LaZrPd$_{2}$Sb$_{2}$ (P$\bar{3}$m1) | SevenNet-0 (machine-learned potential) | shear modulus (VRH average): 22.22 GPa | polycrystalline Young's modulus (Hill): 61.80 GPa | second-order elastic constant C$_{11}$: 154.5 GPa | second-order elastic constant C$_{12}$: 96.56 GPa | second-order elastic constant C$_{13}$: 74.64 GPa | second-order elastic constant C$_{33}$: 94.49 GPa
BaCd$_{2}$F$_{6}$ (Immm) | PET-MAD-S 1.6 (machine-learned potential) | shear modulus (VRH average): 21.31 GPa | polycrystalline Young's modulus (Hill): 59.02 GPa | ν$_{VRH}$: 0.385 | longitudinal wave velocity of the polycrystalline aggregate: 4.410 km s⁻¹ | isotropic aggregate V$_{S}$: 1.909 km s⁻¹ | elastic Debye temperature θ$_{D}$: 260.2 K
MgLu$_{3}$O (Pmmm) | SevenNet-l3i5 (machine-learned potential) (remark: doubtful: it relaxed to a cell whose proportions differ from the given one's by over 8%) | shear modulus (VRH average): 33.96 GPa | polycrystalline Young's modulus (Hill): 89.65 GPa | ν$_{VRH}$: 0.320 | longitudinal wave velocity of the polycrystalline aggregate: 3.742 km s⁻¹ | isotropic aggregate V$_{S}$: 1.924 km s⁻¹ | elastic Debye temperature θ$_{D}$: 234.5 K
K$_{3}$WO$_{3}$F$_{3}$ (R3) | GGA-PBEsol | shear modulus (VRH average): 16.06 GPa | polycrystalline Young's modulus (Hill): 41.75 GPa | second-order elastic constant C$_{11}$: 64.60 GPa | second-order elastic constant C$_{12}$: 31.06 GPa | second-order elastic constant C$_{13}$: 24.81 GPa
Ag$_{4}$TiTe$_{3}$S (Cm) | PET-OMat-S (machine-learned potential) | shear modulus (VRH average): 13.12 GPa | polycrystalline Young's modulus (Hill): 34.94 GPa | max. Γ phonon freq. (computed cell): 348.1 cm^-1 | excess enthalpy over a mechanical mixture of I$\bar{4}$2m Ag$_{4}$TiTe$_{4}$ and I$\bar{4}$2m Ag$_{4}$TiS$_{4}$: 4.471 meV per atom | ν$_{VRH}$: 0.332 | longitudinal wave velocity of the polycrystalline aggregate: 2.977 km s⁻¹
As4Se3 (R-3m) | MACE-MPA-0+D3(BJ) (machine-learned potential) | shear modulus (VRH average): 24.67 GPa | polycrystalline Young's modulus (Hill): 64.17 GPa | second-order elastic constant C$_{11}$: 109.9 GPa | second-order elastic constant C$_{12}$: 41.07 GPa | second-order elastic constant C$_{13}$: 41.28 GPa | second-order elastic constant C$_{33}$: 52.11 GPa
CdInAsS (R3m) | PET-OMAD-S (machine-learned potential) | shear modulus (VRH average): 20.47 GPa | polycrystalline Young's modulus (Hill): 54.68 GPa | second-order elastic constant C$_{11}$: 90.29 GPa | second-order elastic constant C$_{12}$: 41.74 GPa | second-order elastic constant C$_{13}$: 35.54 GPa | second-order elastic constant C$_{33}$: 93.58 GPa
I6K2Th (P-31m) | PET-OMat-S+D3(BJ) (machine-learned potential) | shear modulus (VRH average): 3.26 GPa | polycrystalline Young's modulus (Hill): 8.59 GPa | second-order elastic constant C$_{11}$: 14.55 GPa | second-order elastic constant C$_{12}$: 5.93 GPa | second-order elastic constant C$_{13}$: 3.98 GPa | second-order elastic constant C$_{33}$: 13.49 GPa
Cs$_{2}$TiTeO$_{6}$ (Fm$\bar{3}$m) | GGA-PBEsol | shear modulus (VRH average): 63.68 GPa | polycrystalline Young's modulus (Hill): 166.9 GPa | second-order elastic constant C$_{11}$: 178.2 GPa | second-order elastic constant C$_{12}$: 130.6 GPa | second-order elastic constant C$_{44}$: 120.0 GPa
K$_{3}$In$_{2}$Br$_{5}$ (I4/mmm) | CAM-B3LYP | shear modulus (VRH average): 7.13 GPa | polycrystalline Young's modulus (Hill): 18.48 GPa | second-order elastic constant C$_{11}$: 24.25 GPa | second-order elastic constant C$_{12}$: 14.37 GPa | second-order elastic constant C$_{13}$: 6.58 GPa | second-order elastic constant C$_{33}$: 32.60 GPa
Pd$_{2}$AuIn$_{4}$ (C2/m) | MACE-MPA-0 (machine-learned potential) | shear modulus (VRH average): 14.74 GPa | polycrystalline Young's modulus (Hill): 41.22 GPa | ν$_{VRH}$: 0.398 | longitudinal wave velocity of the polycrystalline aggregate: 3.083 km s⁻¹ | isotropic aggregate V$_{S}$: 1.269 km s⁻¹ | elastic Debye temperature θ$_{D}$: 151.4 K
Hf$_{3}$VC$_{2}$N$_{2}$ (P4mm) | MACE-MPA-0 (machine-learned potential) | shear modulus (VRH average): 148.7 GPa | polycrystalline Young's modulus (Hill): 374.0 GPa | second-order elastic constant C$_{11}$: 466.4 GPa | second-order elastic constant C$_{12}$: 157.9 GPa | second-order elastic constant C$_{13}$: 145.6 GPa | second-order elastic constant C$_{33}$: 484.5 GPa
Al$_{4}$As$_{3}$Bi (P$\bar{4}$3m) | PET-OMAD-S (machine-learned potential) | shear modulus (VRH average): 29.95 GPa | polycrystalline Young's modulus (Hill): 76.79 GPa | second-order elastic constant C$_{11}$: 85.46 GPa | second-order elastic constant C$_{12}$: 45.22 GPa | second-order elastic constant C$_{44}$: 39.11 GPa | ν$_{VRH}$: 0.282
Ta$_{2}$W$_{3}$CN$_{4}$ (P$\bar{6}$m2) | PET-OMat-S (machine-learned potential) | shear modulus (VRH average): 146.1 GPa | polycrystalline Young's modulus (Hill): 382.6 GPa | second-order elastic constant C$_{11}$: 580.0 GPa | second-order elastic constant C$_{12}$: 187.8 GPa | second-order elastic constant C$_{13}$: 222.2 GPa | second-order elastic constant C$_{33}$: 594.9 GPa
Cs$_{2}$AgF$_{5}$ (P4/mmm) | GGA-PBEsol (remark: doubtful: it relaxed to a cell whose proportions differ from the given one's by over 8%) | shear modulus (VRH average): 8.04 GPa | polycrystalline Young's modulus (Hill): 21.10 GPa | second-order elastic constant C$_{11}$: 30.26 GPa | second-order elastic constant C$_{12}$: 5.37 GPa | second-order elastic constant C$_{13}$: 16.21 GPa | second-order elastic constant C$_{33}$: 40.90 GPa
Be$_{2}$HgZnTe$_{4}$ (Pmm2) | PET-OMAD-S (machine-learned potential) | shear modulus (VRH average): 24.66 GPa | polycrystalline Young's modulus (Hill): 63.77 GPa | ν$_{VRH}$: 0.293 | longitudinal wave velocity of the polycrystalline aggregate: 3.667 km s⁻¹ | isotropic aggregate V$_{S}$: 1.984 km s⁻¹ | elastic Debye temperature θ$_{D}$: 221.6 K
Ga$_{3}$BN$_{2}$P$_{2}$ (P$\bar{4}$m2) | MACE-MPA-0 (machine-learned potential) | shear modulus (VRH average): 51.74 GPa | polycrystalline Young's modulus (Hill): 130.9 GPa | second-order elastic constant C$_{11}$: 160.0 GPa | second-order elastic constant C$_{12}$: 35.56 GPa | second-order elastic constant C$_{13}$: 72.66 GPa | second-order elastic constant C$_{33}$: 160.9 GPa
NaBGeO4 (I-4) | GGA-PBEsol | shear modulus (VRH average): 46.97 GPa | polycrystalline Young's modulus (Hill): 120.4 GPa | second-order elastic constant C$_{11}$: 174.7 GPa | second-order elastic constant C$_{12}$: 47.24 GPa | second-order elastic constant C$_{13}$: 65.41 GPa
Na$_{2}$Pb$_{2}$S$_{3}$ (C2/m) | PET-OMAD-S (machine-learned potential) | shear modulus (VRH average): 12.18 GPa | polycrystalline Young's modulus (Hill): 31.14 GPa | ν$_{VRH}$: 0.279 | longitudinal wave velocity of the polycrystalline aggregate: 2.919 km s⁻¹ | isotropic aggregate V$_{S}$: 1.617 km s⁻¹ | elastic Debye temperature θ$_{D}$: 175.9 K
Cs$_{3}$RbN$_{6}$Br$_{2}$ (P4) | GGA-PBEsol | shear modulus (VRH average): 8.61 GPa | polycrystalline Young's modulus (Hill): 22.00 GPa | second-order elastic constant C$_{11}$: 28.71 GPa | second-order elastic constant C$_{12}$: 12.91 GPa | second-order elastic constant C$_{13}$: 9.10 GPa
Li$_{2}$CdSiSeTe$_{3}$ (Cm) | SevenNet-l3i5 (machine-learned potential) | shear modulus (VRH average): 11.22 GPa | polycrystalline Young's modulus (Hill): 29.58 GPa | ν$_{VRH}$: 0.318 | longitudinal wave velocity of the polycrystalline aggregate: 3.098 km s⁻¹ | isotropic aggregate V$_{S}$: 1.602 km s⁻¹ | elastic Debye temperature θ$_{D}$: 173.3 K
AgTlGeSe4 (I-4) | GGA-PBEsol | shear modulus (VRH average): 16.95 GPa | polycrystalline Young's modulus (Hill): 43.48 GPa | second-order elastic constant C$_{11}$: 49.28 GPa | second-order elastic constant C$_{12}$: 30.01 GPa | second-order elastic constant C$_{13}$: 24.74 GPa | second-order elastic constant C$_{33}$: 44.03 GPa
InGaTeS2 (Cmc21) | PET-OMAD-S+D3(BJ) (machine-learned potential) | shear modulus (VRH average): 27.09 GPa | polycrystalline Young's modulus (Hill): 66.47 GPa | max. Γ phonon freq. (computed cell): 377.0 cm^-1 | excess enthalpy over a mechanical mixture of Cmc21 InGaTe$_{3}$ and Cmc21 InGaS$_{3}$: 5.069 meV per atom | ν$_{VRH}$: 0.227
Nb3S2 (I4/mmm) | HSE06+D3(BJ) | shear modulus (VRH average): 101.1 GPa | polycrystalline Young's modulus (Hill): 251.6 GPa | second-order elastic constant C$_{11}$: 373.6 GPa | second-order elastic constant C$_{12}$: 144.3 GPa | second-order elastic constant C$_{13}$: 84.76 GPa | second-order elastic constant C$_{33}$: 198.8 GPa
strontium peroxide (C2/c) | GGA-PBEsol | shear modulus (VRH average): 34.10 GPa | polycrystalline Young's modulus (Hill): 88.79 GPa | ν$_{VRH}$: 0.302 | longitudinal wave velocity of the polycrystalline aggregate: 5.176 km s⁻¹ | isotropic aggregate V$_{S}$: 2.758 km s⁻¹ | elastic Debye temperature θ$_{D}$: 373.9 K
Ba4CaS5 (I4/mmm) | PET-OMat-S+D3(BJ) (machine-learned potential) | shear modulus (VRH average): 26.36 GPa | polycrystalline Young's modulus (Hill): 66.37 GPa | second-order elastic constant C$_{11}$: 78.88 GPa | second-order elastic constant C$_{12}$: 42.57 GPa | second-order elastic constant C$_{13}$: 15.88 GPa | second-order elastic constant C$_{33}$: 106.1 GPa
Nb$_{7}$Au (P4/mmm) | GFN1-xTB (tight binding) | shear modulus (VRH average): 39.11 GPa | polycrystalline Young's modulus (Hill): 105.4 GPa | second-order elastic constant C$_{11}$: 136.9 GPa | second-order elastic constant C$_{12}$: 94.79 GPa | second-order elastic constant C$_{13}$: 108.1 GPa | second-order elastic constant C$_{33}$: 151.2 GPa
Li$_{4}$AuCl$_{3}$ (Pm$\bar{3}$m) | PET-MAD-S 1.6 (machine-learned potential) | shear modulus (VRH average): 19.57 GPa | polycrystalline Young's modulus (Hill): 48.84 GPa | second-order elastic constant C$_{11}$: 59.02 GPa | second-order elastic constant C$_{12}$: 18.92 GPa | second-order elastic constant C$_{44}$: 19.26 GPa | ν$_{VRH}$: 0.248
Mg$_{4}$La$_{2}$AlInO$_{2}$ (I4/mmm) | MACE-MPA-0 (machine-learned potential) | shear modulus (VRH average): 43.31 GPa | polycrystalline Young's modulus (Hill): 103.6 GPa | second-order elastic constant C$_{11}$: 127.3 GPa | second-order elastic constant C$_{12}$: -7.31 GPa | second-order elastic constant C$_{13}$: 35.93 GPa | second-order elastic constant C$_{33}$: 140.2 GPa
ordered Hf$_{0.5}$Zr$_{1.5}$Pd (P4mm) | SevenNet-0 (machine-learned potential) | shear modulus (VRH average): 21.67 GPa | polycrystalline Young's modulus (Hill): 61.53 GPa | second-order elastic constant C$_{11}$: 157.8 GPa | second-order elastic constant C$_{12}$: 123.0 GPa | second-order elastic constant C$_{13}$: 111.0 GPa | second-order elastic constant C$_{33}$: 147.1 GPa
Ca$_{4}$Sc$_{6}$O$_{13}$ (I$\bar{4}$3m) | GGA-PBEsol | shear modulus (VRH average): 20.26 GPa | polycrystalline Young's modulus (Hill): 55.87 GPa | second-order elastic constant C$_{11}$: 100.3 GPa | second-order elastic constant C$_{12}$: 65.00 GPa | second-order elastic constant C$_{44}$: 22.22 GPa
PbSi$_{7}$C$_{8}$ (F$\bar{4}$3m) | vdW-DF2 | shear modulus (VRH average): 150.1 GPa | polycrystalline Young's modulus (Hill): 346.3 GPa | second-order elastic constant C$_{11}$: 319.6 GPa | second-order elastic constant C$_{12}$: 90.49 GPa | second-order elastic constant C$_{44}$: 179.8 GPa